Calculated properties

Within DFT-HSE06, the (001) surface of orthorhombic gadolinium scandate (terminated by 2 O, with O beneath, from the bulk band edges) is found to have an electron affinity (EA) of 0.46 eV.
Within r²SCAN with HSE06 band edges, a $\mathrm{V_{Zr}}$ center in Sr$_{4}$Zr$_{3}$TiO$_{12}$ in P$\bar{1}$ (1b site (0, 0, 0.5), under growth conditions most favorable to the defect) (remark: further charges may be stable) is found to have a formation energy (E$_{F}$ = E$_{g}$/2) of 2.47 eV.
A random alloy of Fe0.5Mn0.5Si in P213 was studied in DFT-r2SCAN, where its atomic volume equals 11.4 Å³/atom.
A $\mathrm{Pb_{i}}$ center in massicot (lead(II) oxide) was studied in r²SCAN+rVV10 with HSE06 band edges (remark: further charges may be stable), where its E$_{ZPL}$ (hole capture, initial charge +1) equals 2.05 eV, its Franck–Condon relaxation energy on hole trapping by the +1 charge state equals 0.50 eV, its luminescence band maximum for radiative capture of a hole by the defect with charge +1 equals 1.55 eV and its 300 K emission peak width (FWHM) for capture of a VBM hole by the +1 charge state equals 0.40 eV.
Within r²SCAN with HSE06 band edges, a $\mathrm{V_{Fe}}$ center in marcasite-type iron diselenide (defect formation energy minimized over growth conditions) (remark: further charges may be stable) is found to have a defect formation energy of the +1 charge state for E$_{F}$ at the valence band edge of 0.52 eV, a defect formation energy of the 0 charge state for E$_{F}$ at the valence band edge of 0.93 eV, a defect formation energy of the -1 charge state for E$_{F}$ at the valence band edge of 1.67 eV and a defect formation energy of the -2 charge state for E$_{F}$ at the valence band edge of 2.54 eV.
Within r²SCAN with HSE06 band edges, interstitial Au in half-Heusler ScAuSn in F-43m (in the growth that favours it most) is found to have a defect formation energy of the +1 charge state for E$_{F}$ at the valence band edge of 1.35 eV, a defect formation energy of the 0 charge state for E$_{F}$ at the valence band edge of 1.30 eV and a defect formation energy of the -1 charge state for E$_{F}$ at the valence band edge of 1.36 eV.
Within r²SCAN with HSE06 band edges, a $\mathrm{Pd_{Pt}}$ center in MgPdPt$_{2}$O$_{6}$ in Cmmm (remark: further charges may be stable) is found to have a 300 K emission peak width (FWHM) for capture of a VBM hole by the -1 charge state of 0.29 eV.
The (100) surface of dithallium tritelluride (Tl$_{2}$Te$_{3}$) in C2/c (terminated by a half-occupied layer of Te, with Tl beneath, from the bulk band edges) was studied in r²SCAN+rVV10, where its electron affinity (EA) equals 3.95 eV.
The (100) surface of YbSe$_{2}$ in P4/nmm (terminated by a half-occupied layer of YbSe$_{2}$, with YbSe$_{2}$ beneath) was studied in DFT-r2SCAN, where its outward displacement of the outermost Yb atoms relative to the slab centre equals -0.30 Å.
The $\mathrm{Ba_{Hf}}$–$\mathrm{N_{O}}$ complex in monoclinic hafnia in P2$_{1}$/c was studied in PBE0, where its trap level E$_{t}$ − E$_{v}$ (2+/-) equals 2.37 eV and its trap level E$_{t}$ − E$_{v}$ (-/3-) equals 3.54 eV.
Within r²SCAN with HSE06 band edges, Li on Ca's site in CaZr2TeO8 in Cmmm (in the growth that favours it most) is found to have a defect formation energy of the +1 charge state for E$_{F}$ at the valence band edge of 1.21 eV, a defect formation energy of the 0 charge state for E$_{F}$ at the valence band edge of 1.69 eV and a defect formation energy of the -1 charge state for E$_{F}$ at the valence band edge of 2.50 eV.
N on O's site in Ag3NSeO3 in R3c was studied in r²SCAN with HSE06 band edges, where its trap level E$_{t}$ − E$_{v}$ (0/-) equals 1.15 eV and its trap depth E$_{c}$ − E$_{t}$ (0/-) equals 0.71 eV.
A neutral $\mathrm{V_{S}}$ center in Cu$_{2}$ZnIn$_{2}$S$_{5}$ in Cm (2a position, fractional coordinates 0.7, 0, 0.98, sulfur-rich environment) was studied in DFT-r2SCAN, where its E$_{form}$ equals 2.16 eV.
Within DFT-r2SCAN, the (11-20) surface of Ba3In(BO3)3 in R-3 (ending in half a plane of Ba2O2 over Ba, from the bulk band edges) is found to have an electron affinity (EA) of -0.58 eV.
Within DFT-r2SCAN, a neutral $\mathrm{V_{Bi}}$ center in bismuth scandate (BiScO$_{3}$) in Pnma (8d site (0.13, 0.0, 0.32), Bi-rich conditions) is found to have an E$_{form}$ of 5.99 eV.
Within DFT-r2SCAN, NbPtBe in Pnma is found to have an E$_{form}$ of -0.67 eV per atom.
Within r²SCAN with HSE06 band edges, a $\mathrm{C_{As}}$ center in Ta$_{4}$Co$_{5}$As$_{5}$ in I$\bar{4}$ (Wyckoff site 8g, x = 0.09, y = 0.21, z = 0.75) is found to have a number of unpaired electrons (q = 0) of 1 and a number of unpaired electrons (q = -1) of 0.00.
Within r²SCAN with HSE06 band edges, In on Ga's site in In3GaO6 in R-3 (site 3b at 0 0 0.5, in the growth that favours it most) is found to have a defect formation energy of the 0 charge state for E$_{F}$ at the valence band edge of 0.25 eV.
The (100) surface of half-Heusler ScNiSb in F-43m (ending in ScSb over Ni) was studied in DFT-r2SCAN, where its electron work function equals 3.41 eV.
The (010) surface of BaMg$_{2}$Se$_{3}$ in Immm (BaMg$_{2}$Se$_{3}$-terminated, with BaMg$_{2}$Se$_{3}$ beneath, from the bulk band edges) was studied in r²SCAN+rVV10, where its electron affinity (EA) equals 3.07 eV.
Within DFT-HSE06, C on P's site in Li4SrP2 in R-3m is found to have a trap level E$_{t}$ − E$_{v}$ (+/0) of 0.32 eV, a trap depth E$_{c}$ − E$_{t}$ (+/0) of 1.33 eV, a trap level E$_{t}$ − E$_{v}$ (0/-) of 0.91 eV and a trap depth E$_{c}$ − E$_{t}$ (0/-) of 0.74 eV.
Within DFT-r2SCAN, the (001) surface of TiCuGe2 in P4/nmm (ending in 2 Ge over Ti and, on the other side, ending in Ti over Ge) is found to have a surface energy γ̄ (mean of top and bottom surfaces) of 1.57 J m-2 and an isotropic part of the mean tensile surface stress of 0.7 N/m.
The (111) surface of half-Heusler MgPtSb (Sb-terminated, with Pt beneath and, on the other side, Mg-terminated, with Pt beneath) was studied in DFT-r2SCAN, where its surface energy γ̄ (mean of top and bottom surfaces) equals 0.90 J m-2 and its isotropic part of the mean tensile surface stress equals -0.7 N/m.
Within r²SCAN+U, the (110) surface of fergusonite cerium niobate (CeO-terminated, with O beneath) is found to have an atom-projected moment m of the Ce atoms closest to the surface of 0.93 Bohr magnetons.